First-principles data

[r2SCAN with HSE06 band edges] AlGaN2 (0001)–Pd2Si interface (remark: this method failed its lab check): electron barrier = 2.03 eV, hole barrier = 2.16 eV
[r²SCAN] Ni2Si on Si(110), with segregated As: interface energy = 1.01 J/m²
[HSE06+SOC] Si0.09375Ge0.90625/Si0.75Ge0.25 on Si0.75Ge0.25(001): electron barrier from the first layer into the second = -0.298 eV, hole barrier from the first layer into the second = 0.685 eV, computed first layer's gap = 0.634 eV, computed second layer's gap = 1.020 eV
[r2SCAN+rVV10 with HSE06 band edges] SiC2N4 (100) [Pn-3m]/RuTe2 (100) [Pa-3] heterojunction: valence offset (film less substrate) = -0.45 eV, conduction offset (film less substrate) = 4.41 eV
[r²SCAN] HfO2 with an Y3Pt metal gate (remark: a learned potential made the glass; this method failed a lab check: effective work function on HfO₂): effective work function = 3.275 eV
[r²SCAN] c-BN (001)–ZrIr3 interface: interface energy = 3.61 J/m²
[r2SCAN with HSE06 band edges] Pt3Re on amorphous ZrO2 (remark: a learned potential made the glass; doubtful): hole barrier = 3.051 eV
[r2SCAN+rVV10] BaTiO3 (110) [P4mm] grown on Se (10-10) [P3121]: work of separation = 0.33 J/m², shortest distance across = 2.60 Å, interface dipole = 0.10 eV